compound & symmetry & system & method & result \\
\hline
orthorhombic Ag$_{2}$GeS$_{2}$Te & Cmc2$_{1}$, No. 36 & - & B1WC & theoretical energy band gap 1.4 eV \\
Li2BaTiO4 & I-42m & - & rigid-ion Morse (force field) & Hill-averaged shear modulus G$_{H}$ 29.51 GPa; VRH Young's modulus 77.99 GPa; c$_{11}$ 125.9 GPa; c$_{12}$ 71.52 GPa; c$_{13}$ 40.65 GPa; c$_{33}$ 106.9 GPa \\
monoclinic Cd$_{2}$HgZnTe$_{4}$ & Pm, No. 6 & - & PBEsol & theoretical energy band gap 0.2 eV \\
MoP2 & Cmc21 & -1% biaxial strain in the (100) plane & LDA & near-Fermi-level density of states (DOS, window half-width ≈ 0.2 eV) 0.171 states/eV per atom; E$_{strained}$ − E$_{unstrained}$ 4.029 meV atom⁻¹; average in-plane stress (σ$_{xx}$ + σ$_{yy}$)/2 (tensile > 0) -4.469 GPa \\
orthorhombic NbW & Cmme, No. 67 & - & r2SCAN+D3(BJ) & volume per atom 17 Å3/atom \\
triclinic Zn$_{4}$SeS$_{3}$Br$_{4}$ & P1, No. 1 & - & PET-MAD-S 1.6+D3(BJ) (machine-learned potential) & heat of formation -0.8 eV atom⁻¹ \\
orthorhombic TiMoN$_{2}$ & Pmmn, No. 59 & - & r²SCAN & intrinsic resistivity at 300 K 26 μΩ cm \\
Cd2Be2SSe3 & P3m1 & - & GW (G0W0 from HSE06) & theoretical smallest direct gap 2.555 eV \\